{"formula": "Al(C2H5)(dmap) adsorbed on Al-terminated Ni2Al3(10-11)", "case": "dmap: 1-dimethylamino-2-propoxide", "xc": "RPBE//rev-vdW-DF2", "remark": "the same calculation in rev-vdW-DF2 missed its lab check", "energy of formation from Al(s), CH4(g), H2O(g), NH3(g) and H2(g) [eV]": 5.55}
{"formula": "HCOOH adsorbed on Ru(10-15) precovered with 1.2 chd per nm²", "case": "1.69 nm² cell, chd: 1,3-cyclohexadiene", "xc": "optB88-vdW//rev-vdW-DF2", "remark": "the same calculation in rev-vdW-DF2 missed its lab check on clean surfaces", "E_ads (negative if bound) [eV]": -1.14}
{"formula": "an SnS-type monolayer of SiGeSeTe (Si and Te above, Ge and Se below)", "case": "relaxed from a polar start", "xc": "DFT (r2SCAN)", "remark": "not checked against measurements; another form is lower than the polar one", "lattice parameter (armchair) [Å]": 4.499, "zigzag-direction cell parameter [Å]": 3.949, "thickness d (outermost atomic plane to outermost atomic plane) [Å]": 2.67, "ferroelectric displacement of the metal atoms in the armchair direction [Å]": 0.484, "electrostatic potential difference (top vacuum minus bottom vacuum) [V]": -0.210}
{"formula": "ordered Hf0.5Zr0.5O2", "sg": "Pc", "case": "silicon-on-hafnium substitution next to a magnesium-on-hafnium substitution, polar orthorhombic phase, Hf and Zr in alternate (001) planes, charge -1, spin 1/2, about C1 symmetry, nucleus: Hf with 7 O at 2.08 to 2.22 Å, 3.51 Å from the atom with the most spin", "xc": "hybrid DFT (HSE06)", "remark": "this charge is never the stable one; the isotropic part lacks core polarization", "isotropic component of the ¹⁷⁷Hf hyperfine tensor [MHz]": -6.93, "¹⁷⁷Hf anisotropic hyperfine parameter b (A∥ = a + 2b) [MHz]": 0.19}
{"formula": "hydroxylated (-111) surface of monoclinic HfO2 with 2.3 terminal OH/nm² and 2.3 bridging OH/nm²", "case": "band of the bend of OH bonded to Hf (one mode per cell) at the reacting site before the step O-H* + Ru(EtCp)(dmpd) → O-Ru(EtCp)* + Hdmpd (dmpd = 2,4-dimethylpentadienyl), 1.3 nm² surface cell", "xc": "DFT-PBEsol", "remark": "such values missed their lab check in r2SCAN+rVV10", "harmonic vibrational frequency [cm^-1]": 686}
{"formula": "wurtzite Al0.67Sc0.33N(0001) grown on Pt(111) and capped with Pd(111), under short-circuit conditions", "case": "8 cation planes thick, ordered alloy with zigzag chains of the rarer cation, fcc Pt and fcc Pd strained to fit the film, abrupt single-domain model, polarized toward the top interface, planes counted from the interface that the polarization points away from", "xc": "r²SCAN+rVV10", "remark": "not checked against measurements", "out-of-plane polar cation–anion displacement in cation layer 1 [Å]": 0.43, "out-of-plane polar cation–anion displacement in cation layer 2 [Å]": 0.51, "out-of-plane polar cation–anion displacement in cation layer 3 [Å]": 0.50, "out-of-plane polar cation–anion displacement in cation layer 4 [Å]": 0.50, "out-of-plane polar cation–anion displacement in cation layer 5 [Å]": 0.50, "out-of-plane polar cation–anion displacement in cation layer 6 [Å]": 0.50}
{"formula": "Ti", "sg": "P63/mmc", "case": "freestanding nanowire (growth direction [2-1-10], diameter 0.87 nm), 10 atoms/cell", "xc": "RPBE on rescaled r²SCAN geometries", "remark": "this method missed its lab check on elements' work functions", "Φ [eV]": 3.52}
{"formula": "GaAlAs2 in the P-4m2 structure with 3.12% substitution of Al by Si (3.4×10²⁰ cm⁻³)", "case": "long-range-ordered alloy, regularly spaced neutral dopants, constrained to the pristine r2SCAN cell, no SO coupling", "xc": "LAK on r²SCAN geometries", "remark": "the same calculation in HSE06 missed its lab check", "Burstein–Moss shift of the undoped host at the same electron concentration in the rigid-band approximation [eV]": 0.184, "Drude effective mass of the dopant-free host with as many conduction electrons, modelled with rigid bands [m_e]": 0.311, "unscreened plasma frequency ħω_p (rigid-band model of the undoped host, same electron density) [eV]": 1.23}
{"formula": "initially bare Si(111), with adatoms and rest atoms (2×2), after adsorbing 10.4 I per nm²", "case": "1.53 nm² cell", "xc": "r²SCAN+rVV10", "remark": "a rebuilt layer, which a real surface needn't reach", "⟨q_Bader⟩ before modification, surface Si sites taking up 1 added I [e]": 0.03, "q_Si from Bader analysis, averaged over surface Si with 1 bonded added I, after modification [e]": 0.15, "mean d(Si–Si) of intact back bonds, pre-modification, surface Si receiving 1 added I [Å]": 2.383, "final mean length of surviving Si–Si back bonds at surface Si coordinated by 1 added I [Å]": 2.352}
{"formula": "O interstitial at the Σ3 (111)[1-10] symmetric tilt grain boundary in CsCl-type IrAl", "case": "Γ = 1/0.62 atoms/nm²", "xc": "DFT (r2SCAN)", "remark": "not checked against measurements", "most negative segregation energy from an interstitial site in bulk IrAl (negative if segregation is favoured) [eV]": -2.46}
{"formula": "amorphous Ga-Zn mixed oxide with a molar Ga-to-Zn ratio of 1:5", "case": "Ga atom (neighbours O at 1.83, 1.85 and 1.90 Å; H at 1.65 Å; nearest metal Ga at 3.09 Å; 1.65 Å from the defect) at an O vacancy holding one H (charge +1; as H on metal; the missing O was bonded to 1 Ga and 2 Zn; nearest metals Ga at 1.8 Å, Zn at 1.9 Å, Zn at 2.4 Å, Zn at 3.3 Å and Zn at 3.6 Å)", "xc": "r²SCAN ΔSCF", "remark": "not checked against measurements; a learned potential made the glass; without the cell's charged background, about 0.2 eV higher per unit of positive charge", "EB(Ga 2p) − ⟨EB(Ga 2p, defect-free film)⟩ [eV]": 0.44}
{"formula": "an adlayer of CO on Al/Cu-terminated θ-CuAl2(101)", "case": "1.41 nm² cell", "xc": "r²SCAN+rVV10//rev-vdW-DF2", "remark": "not checked against measurements; the surface itself rearranges; at best metastable in rev-vdW-DF2", "mean adsorption energy (per adsorbate, negative for favorable adsorption) at a surface density of 14.9 nm⁻² [eV]": -0.66}
{"formula": "ordered Ga0.125Al0.875N", "sg": "Cm", "case": "palladium-on-aluminum substitution, alloy with ordered site occupancy, 2a crystallographic site with 4 adjacent nitrogen atoms, 1.90 Å away on average", "xc": "hybrid DFT (HSE06)", "emission FWHM at 300 K for electron capture in charge state 0 [eV]": 0.53}
{"formula": "MgZnO2:H (Pmc2₁, No. 26) with H substituting for 1.56% of the O (6.6×10²⁰ cm⁻³)", "case": "ordered alloy, periodic array of neutral dopants, site beside 2 Mg and 2 Zn, at the undoped r2SCAN lattice, site symmetry m, no spin-orbit coupling", "xc": "TASK on r²SCAN geometries", "remark": "the same calculation in HSE06 missed its lab check; another form is close in energy, and other methods may prefer it", "a-axis optical mass m*_opt (undoped host, rigid bands, same electron concentration) [m_e]": 0.446, "optical (conductivity) effective mass of electrons in the b direction (undoped host, RBA, same carrier density) [m_e]": 0.473, "electron optical mass parallel to c for the rigid-band host at equal carrier concentration [m_e]": 0.458}
{"formula": "Al(C2H5)3 adsorbed on Al-terminated RuAl(100) with 3.1 Cp groups per nm² adsorbed beforehand", "case": "supercell area of 1.61 nm²", "xc": "rev-vdW-DF2", "intramolecular Al–C bond length of the adsorbed species [Å]": 1.99, "longest carbon-carbon bond length in the adsorbate [Å]": 1.54}
{"formula": "amorphous InGaZnO_x (In/Ga/Zn molar ratio 3/2/1)", "case": "O atom (bonded to 2 In and 2 Zn at 1.98 to 2.15 Å), undefected host, quenched structure no. 5", "xc": "r²SCAN with semicore states", "remark": "such values missed their lab check; a learned potential made the glass", "C_Q (e²qQ/h) of ¹⁷O [MHz]": -1.81}
{"formula": "amorphous HfSiO4", "case": "reaction Si-O + HBr → Si-Br + H-O of one molecule with one Si-O bond, at one 1.62 Å bond picked as typical, with the attacked Si bonded to 4 O, and the leaving O to 2 Si at an angle of 138° to the bond", "xc": "r²SCAN on r²SCAN+rVV10 geometries", "remark": "barely checked against measurements; a learned potential made the glass; probably about 0.2 eV too low, to judge by coupled cluster on molecules; the search is unsure in glasses with a metal", "TS energy (relative to the isolated molecule and bare glass) [eV]": 2.46, "barrier to reaction from the molecule's energetically most favourable state beside the bond [eV]": 1.88}
{"formula": "amorphous In-Ga mixed oxide with a molar In-to-Ga ratio of 1:2", "case": "O atom (bonded to 2 In and 2 Ga at 2.00 to 2.28 Å), undefected host, quenched structure no. 4", "xc": "LAK on r²SCAN geometries", "remark": "such values missed their lab check; a learned potential made the glass", "C_Q (e²qQ/h) of ¹⁷O [MHz]": 2.57}
{"formula": "amorphous Ga2O3", "case": "Ga atom (bonded to 4 O at 1.82 to 1.87 Å) (the higher in coupling of 2 such), undefected host, quenched structure no. 5", "xc": "r²SCAN with semicore states", "remark": "such values missed their lab check; a learned potential made the glass", "C_Q(⁷¹Ga) [MHz]": 28.1}
{"formula": "gas-phase reaction CoCp(CO)2 + Si(OH)(OSiH3)3 → Co(OH)(CO)2 + Si(OSiH3)3(cyclo[CHCHCHCHCH])", "case": "second reactant: a molecular model of a lone silanol; surface modeled: silica", "xc": "transition-state theory with Eckart tunneling on PBE0-D3(BJ)//ωB97X-D3(BJ)", "remark": "not checked against measurements; another of the model's groups binds in the highest saddle, which may lie too low; needs a change of spin, so may be far slower; another path, which needs no crossing of spins, may set the rate", "log10 of the triplet-channel high-pressure limiting rate coefficient in cm³ molecule⁻¹ s⁻¹ at 100 °C": -38.9, "log10 of the triplet-channel high-pressure limiting rate coefficient in cm³ molecule⁻¹ s⁻¹ at 200 °C": -33.9, "log10 of the triplet-channel high-pressure limiting rate coefficient in cm³ molecule⁻¹ s⁻¹ at 300 °C": -30.9, "log10 of the triplet-channel high-pressure limiting rate coefficient in cm³ molecule⁻¹ s⁻¹ at 400 °C": -28.7}
{"formula": "O3≡Si• dangling bond near the SiO2/Si0.5Ge0.5(001) interface, with the Si0.5Ge0.5 pseudomorphically strained to Si", "case": "3.6 Å into the amorphous SiO2 from interface 2, total charge 0, reaction: Si-H + NH3 → Si-NH2 + H2", "xc": "DFT (r2SCAN)", "remark": "one path at one site in one model; the products have a lower arrangement; not checked against measurements", "relative energy of the final state (zero = neutral passivated site alone + NH3 gas) [eV]": -0.29}
{"formula": "gas-phase protolysis WH2Cp2 + H2O2 → WH(OOH)Cp2 + H2", "xc": "ωB97X-D3(BJ)", "internuclear separation of the reacting W–H bond in the first reactant [Å]": 1.70, "W-H Mayer BO (reacting bond, reactant 1)": 0.90, "net charge on the W atom in reactant 1 by Hirshfeld partitioning [e]": 0.17, "length of the reacting H–O bond in the second reactant [Å]": 0.97, "Mayer bond index for the H-O bond that reacts in the second reactant": 0.98}
{"formula": "5-atom ruthenium cluster on the bare (110) surface of rutile TiO2", "case": "putative global minimum, unreacted with the surface", "xc": "DFT-PBEsol", "remark": "the same calculation in r2SCAN+rVV10 missed its lab check; the intact adatom is only metastable; depends on the slab's thickness", "binding energy per atom relative to isolated adatoms (positive = bound) [eV]": 1.72, "energy to remove one atom from the cluster as an isolated adatom [eV]": 2.56}
{"formula": "reaction Rh(acac)(CO)2* → Rh(CH3C(O)CHC(CH2)O)(CO)2* + H* on Rh(211) precovered with 11.2 H per nm²", "case": "1.78 nm² cell, acac: acetylacetonate", "xc": "harmonic transition-state theory on r²SCAN+rVV10//rev-vdW-DF2", "remark": "the same calculation in rev-vdW-DF2 missed its lab check on clean surfaces' barriers; the barrier may be too high, as the path starts above the reactants' lowest state; the slab's lower magnetic state isn't used; may be too fast, as any rise to the separated fragments isn't counted", "log10 kf(200 °C) in s⁻¹": 5.2, "log10 kf(300 °C) in s⁻¹": 6.4, "log10 kf(400 °C) in s⁻¹": 7.3, "log10 of the reactive sticking coefficient at 300 °C, neglecting site blocking by the layer": 0.0}